Computed values

Formula & Symmetry & System & Method & Density of states within about 0.4 eV of the Fermi level [states/eV per atom] & Spin polarisation near the Fermi level [%] & Net spin moment of the cell [μB] & Largest spin moment on one atom [μB] \\
\hline
tetragonal Fe2CoPt2Ni3 & P4mm & rhodium atom occupying a cobalt lattice site (Rh_Co), 1-in-4 replacement & OFR2 & 0.805 & -48.60 & 40.61 & 3.031 \\